Calculated properties

| Formula | Space group | Case | Method | Remark | Result |
|---|---|---|---|---|---|
| α-aluminum oxide | - | Ge on the Al site (Ge_Al), charge +1, atom: O with 1 Ge at 1.85 Å and 3 Al at 1.89 to 2.02 Å, 1.8 Å from the defect | r2SCAN ΔSCF | such values missed their lab check | O 1s core-level shift relative to the perfect crystal 0.87 eV; initial-state O 1s binding-energy shift with respect to the pristine crystal 1.17 eV; core-hole screening component of the oxygen 1s XPS chemical shift vs. the defect-free crystal -0.30 eV |
| clean (0001) surface of ruthenium | - | O atom (bonded to C, and to Ru of the surface; one of 2 alike) of intact adsorbed CoCp(CO)2, adsorbate coverage of 0.99 per nm² | RPBE ΔSCF on r2SCAN+rVV10 geometries | not checked against measurements; at best metastable, as a reacted form is lower | core-level O 1s binding-energy shift (relative to O bonded to C in gaseous CoCp(CO)2, after adding the adsorbate-free surface's work function) -3.24 eV |
| amorphous 3:1:2 indium-gallium-zinc oxide | - | O atom (neighbours Ga at 1.82 Å (which has 4 O), Zn at 1.92 Å (4 O), Zn at 1.94 Å (3 O); 3.19 Å from the defect) at interstitial H (charge -1; as H on metal; nearest metals Zn at 1.6 Å, In at 2.1 Å, Zn at 2.6 Å, Zn at 2.7 Å and Zn at 3.1 Å) | LAK ΔSCF on r2SCAN geometries | not checked against measurements; a learned potential made the glass; usually not the lowest form at this charge; without the cell's charged background, about 0.2 eV higher per unit of positive charge | O 1s core-level binding energy shift relative to the O average in the defect-free film 0.06 eV |
| bare, unpassivated (-111) surface of the monoclinic polymorph of ZrO2 | - | O atom (in ClMoO2; bonded to Mo, and to Zr of the surface; one of 2 alike) of the adsorbed product of the step MoO2Cl2 → MoO2Cl* + Cl*, adsorbate coverage of 0.75 per nm² | PBEsol ΔSCF on r2SCAN+rVV10 geometries | not checked against measurements; the product may have lower forms | O 1s binding energy shift relative to O bonded to Mo in gas-phase MoO2Cl2 -2.12 eV |
| amorphous 1:2:1 indium-gallium-zinc oxide | - | O atom (of a hydroxyl; neighbours Zn at 1.91 Å (which has 5 O), Ga at 2.02 Å (5 O); H at 0.967 Å; 0.97 Å from the defect) at interstitial H (charge -1; as a hydroxyl; nearest metals Zn at 2.3 Å, Ga at 2.4 Å, Zn at 2.9 Å, In at 2.9 Å and Ga at 3.0 Å) | r2SCAN ΔSCF | a learned potential made the glass; metals trap two of the electrons, and in HSE06 such forms are almost never as stable as charge +1; includes a lasting rearrangement of the glass; without the cell's charged background, about 0.2 eV higher per unit of positive charge | O 1s core-level binding energy shift relative to the O average in the defect-free film 1.09 eV |
| amorphous-phase Ga2O3 | - | O atom (of a hydroxyl; neighbours Ga at 1.89 Å (which has 4 O), Ga at 1.99 Å (5 O); H at 0.985 Å; 0.98 Å from the defect) at interstitial H (charge +1; as a hydroxyl; nearest metals Ga at 2.4 Å, Ga at 2.5 Å, Ga at 2.8 Å, Ga at 3.3 Å and Ga at 3.3 Å) | r2SCAN ΔSCF | a learned potential made the glass; includes a lasting rearrangement of the glass; without the cell's charged background, about 0.2 eV higher per unit of positive charge | O 1s core-level binding energy shift relative to the O average in the defect-free film 1.22 eV |
| amorphous InGaZnO4 with an amorphous HfO2 overlayer | - | O atom (bonded to 1 Ga at 1.83 Å and 2 In at 2.02 to 2.21 Å; 2.8 Å from the defect's centre; 5.1 Å into the amorphous InGaZnO4 from the interface) at an O vacancy (charge +2; 5.2 Å into the amorphous InGaZnO4 from the interface) in a stack | HSE06 ΔSCF | atoms' shifts narrowly missed their lab check; one small model of the interface; includes a wider rearrangement of the stack; atoms move off their sites | O 1s chemical shift from the average binding energy in the bulk-like region of the amorphous InGaZnO4 in the absence of the defect 0.18 eV |
| alpha-quartz silica | - | Mg–Mg complex (Mg_Si–Mg_Si), charge -2, atom: O with 1 O at 1.50 Å and 2 Mg at 1.99 to 2.03 Å, 1.7 Å from the defect | r2SCAN ΔSCF | such values missed their lab check; less sure, as charge may have moved towards the hole | O 1s core-level shift relative to the perfect crystal -1.79 eV; core-hole screening component of the oxygen 1s XPS chemical shift vs. the defect-free crystal -0.60 eV |
| TiN(001)–amorphous SiO2–TiN(001) junction with O added at an areal density of 1.7 nm⁻² | - | added O atom (bonded to 1 Si at 1.71 Å and 1 Ti at 1.78 Å with an angle of 110°; 2.0 Å into the amorphous SiO2 from the electrode's outer plane) at interstitial O (2.0 Å into the amorphous SiO2 from the electrode's outer plane) in a stack | LAK ΔSCF on r2SCAN geometries | atoms' shifts narrowly missed their lab check; one small model of the interface; the shift's zero is unsure by a few tenths of an eV | O 1s CLS vs. the mean BE 3–5.5 Å from the metal in defect-free a-SiO2 -2.93 eV |
| amorphous-phase In2O3 | - | O atom (of a hydroxyl; neighbours In at 2.23 Å (which has 6 O), In at 2.26 Å (6 O), In at 2.29 Å (6 O); H at 0.973 Å; 0.97 Å from the defect) at interstitial H (charge -1; as a hydroxyl; nearest metals In at 2.7 Å, In at 2.9 Å, In at 2.9 Å, In at 3.0 Å and In at 3.2 Å) | LAK ΔSCF on r2SCAN geometries | a learned potential made the glass; the structure isn't a minimum in HSE06; it may ionize in a larger cell; metals trap two of the electrons, and in HSE06 such forms are almost never as stable as charge +1; includes a lasting rearrangement of the glass; without the cell's charged background, about 0.2 eV higher per unit of positive charge | O 1s core-level binding energy shift relative to the O average in the defect-free film 1.53 eV |
| amorphous InGaO_x (In/Ga = 3/1) | - | O atom (of a hydroxyl; neighbours In at 2.13 Å (which has 6 O), Ga at 2.20 Å (5 O), In at 2.25 Å (5 O); H at 0.972 Å; 0.97 Å from the defect) at interstitial H (charge +1; as a hydroxyl; nearest metals In at 2.8 Å, Ga at 2.9 Å, In at 2.9 Å, In at 3.1 Å and In at 3.1 Å) | HSE06 ΔSCF on r2SCAN geometries | a learned potential made the glass; includes a lasting rearrangement of the glass; without the cell's charged background, about 0.2 eV higher per unit of positive charge | O 1s core-level binding energy shift relative to the O average in the defect-free film 1.57 eV |
| clean (110) surface of tungsten | - | O atom (bonded to C, and to 2 W of the surface) of intact adsorbed MeCHO, adsorbate coverage of 0.88 per nm² | r2SCAN ΔSCF on r2SCAN+rVV10 geometries | not checked against measurements | core-level O 1s binding-energy shift (relative to O bonded to C in gaseous MeCHO, after adding the adsorbate-free surface's work function) -2.09 eV; initial-state part of the O 1s shift (relative to O bonded to C in gaseous MeCHO, after adding the adsorbate-free surface's work function) 2.07 eV; final-state (screening) part of the O 1s shift (relative to O bonded to C in gaseous MeCHO, after adding the adsorbate-free surface's work function) -4.16 eV |
| monoclinic HfO2 | P21/c | atom: O with 4 Hf at 2.14 to 2.25 Å | r2SCAN ΔSCF | such values missed their lab check | O 1s core-level binding energy shift relative to the average over O sites in the perfect crystal 0.24 eV |
| Al2O3 on the cation-terminated (001) face of In0.5Ga0.5As | - | O atom (bonded to 3 Al at 1.80 to 1.96 Å; 2.7 Å from the defect's centre; 2.6 Å into the amorphous Al2O3 from the interface) at an O vacancy (charge +2; 3.3 Å into the amorphous Al2O3 from the interface) in a stack | HSE06 ΔSCF | atoms' shifts narrowly missed their lab check; one small model of the interface; the alloy is an ordered stand-in | O 1s chemical shift from the average binding energy in the bulk-like region of the amorphous Al2O3 in the absence of the defect 0.22 eV |
| amorphous InGaZnO4 with an amorphous Al2O3 overlayer | - | O atom (bonded to 3 Al at 1.74 to 1.90 Å; 2.5 Å from the defect's centre; 5.1 Å into the amorphous Al2O3 from the interface) at an O vacancy (charge 0; 5.1 Å into the amorphous Al2O3 from the interface) in a stack | HSE06 ΔSCF | atoms' shifts narrowly missed their lab check; one small model of the interface | change in the same atom's O 1s binding energy on introducing the defect 0.07 eV |
| zincite (zinc oxide) | - | Y on the Zn site (Y_Zn), charge +1, atom: O with 4 Zn at 2.00 to 2.06 Å and 1 Y at 2.97 Å, 3.0 Å from the defect | HSE06 ΔSCF on r2SCAN geometries | such values missed their lab check | O 1s core-level shift relative to the perfect crystal 0.60 eV |
| amorphous In-Ga-Zn oxide (In:Ga:Zn = 1:1:4) | - | O atom (neighbours Zn at 1.97 Å (which has 3 O), Ga at 1.97 Å (5 O), Zn at 2.03 Å (4 O), In at 2.19 Å (6 O); 2.66 Å from the defect) at an O vacancy holding one H (charge -1; as H on metal; the missing O was bonded to 1 Ga and 2 Zn; nearest metals Zn at 1.6 Å, Zn at 1.7 Å, Zn at 2.1 Å, Zn at 2.2 Å and Zn at 3.3 Å) | HSE06 ΔSCF on r2SCAN geometries | not checked against measurements; a learned potential made the glass; it may ionize in a larger cell; metals trap two of the electrons, and in HSE06 such forms are almost never as stable as charge +1; includes a lasting rearrangement of the glass; without the cell's charged background, about 0.2 eV higher per unit of positive charge | O 1s core-level binding energy shift relative to the O average in the defect-free film -0.23 eV |
| amorphous 4:2:3 indium-gallium-zinc oxide | - | O atom (neighbours Ga at 1.81 Å (which has 4 O), Ga at 1.87 Å (4 O), Ga at 1.91 Å (4 O); 2.42 Å from the defect) at an O vacancy (charge +2; the missing O was bonded to 2 In and 2 Ga; nearest metals Ga at 2.3 Å, In at 2.3 Å, Ga at 2.6 Å, In at 2.6 Å and In at 3.4 Å) | r2SCAN ΔSCF | not checked against measurements; a learned potential made the glass; without the cell's charged background, about 0.2 eV higher per unit of positive charge | O 1s core-level binding energy shift relative to the O average in the defect-free film 1.48 eV |
| Si(110)–SiO2 interface | - | O atom (bonded to 2 Si at 1.66 to 1.68 Å with an angle of 120°; 1.5 Å from the defect's centre; 0.3 Å into the Si from the interface) at a Si vacancy (charge 0; 1.0 Å into the Si from the interface) in a stack | PBEsol ΔSCF on HSE06 geometries | atoms' shifts narrowly missed their lab check; one small model of the interface; atoms move off their sites | change in the same atom's O 1s binding energy on introducing the defect 0.21 eV; ΔE_B^initial(O 1s) vs. the same atom without the defect 0.29 eV; ΔE_B^final(O 1s), screening term only, vs. the same atom without the defect -0.08 eV |
| amorphous In-Ga-Zn oxide (In:Ga:Zn = 2:1:2) | - | O atom (neighbours Ga at 1.81 Å (which has 4 O), Ga at 1.85 Å (4 O), Zn at 1.95 Å (4 O)), defect-free, quenched sample 1 | HSE06 ΔSCF on r2SCAN geometries | not checked against measurements; a learned potential made the glass | O 1s core-level binding energy shift relative to the O average in the defect-free film 0.39 eV |
| Al2O3/Ga-terminated GaAs(001) | - | O atom (bonded to 3 Al at 1.75 to 1.87 Å; 1.9 Å into the amorphous Al2O3 from the interface) in a stack | PBEsol ΔSCF on HSE06 geometries | atoms' shifts narrowly missed their lab check; one small model of the interface | O 1s binding energy shift relative to the average inside the amorphous Al2O3 0.36 eV; O 1s binding-energy shift in the initial-state approximation, referenced to the mean line inside the amorphous Al2O3 layer 0.44 eV; final-state (relaxation) component of the O 1s chemical shift referenced to the mean peak position inside the amorphous Al2O3 -0.08 eV |
| amorphous InGaZn4O7 with an amorphous Al2O3 overlayer | - | O atom (bonded to 1 Si at 1.68 Å, 1 Ga at 1.90 Å and 1 Zn at 2.07 Å; bonded to the added Si; 3.7 Å into the amorphous InGaZn4O7 from the interface) at Si on Zn's site with added H (charge +3; 2.3 Å into the amorphous InGaZn4O7 from the interface) in a stack | PBEsol ΔSCF on HSE06 geometries | atoms' shifts narrowly missed their lab check; one small model of the interface; includes a wider rearrangement of the stack | change in the same atom's O 1s binding energy on introducing the defect 1.97 eV; ΔE_B^initial(O 1s) vs. the same atom without the defect 1.50 eV; ΔE_B^final(O 1s), screening term only, vs. the same atom without the defect 0.47 eV |
| amorphous InGaZnO4 (cooled at 270 K/ps) | - | O atom (neighbours Ga at 1.86 Å (which has 4 O), In at 2.15 Å (6 O), In at 2.35 Å (6 O), In at 2.45 Å (6 O)), defect-free, quenched sample 1 | r2SCAN ΔSCF | not checked against measurements; a learned potential made the glass | O 1s core-level binding energy shift relative to the O average in the defect-free film 0.07 eV |
| amorphous 1:3:2 indium-gallium-zinc oxide | - | O atom (neighbours Ga at 1.98 Å (which has 5 O), Zn at 1.98 Å (4 O), Ga at 2.02 Å (3 O), Zn at 2.05 Å (4 O); 3.27 Å from the defect) at an O vacancy holding one H (charge -1; as H on metal; the missing O was bonded to 1 In, 1 Ga and 2 Zn; nearest metals Zn at 1.4 Å, Ga at 1.6 Å, Zn at 2.3 Å, In at 2.4 Å and Ga at 3.4 Å) | r2SCAN ΔSCF | not checked against measurements; a learned potential made the glass; it may ionize in a larger cell; metals trap two of the electrons, and in HSE06 such forms are almost never as stable as charge +1; without the cell's charged background, about 0.2 eV higher per unit of positive charge | O 1s core-level binding energy shift relative to the O average in the defect-free film 0.09 eV |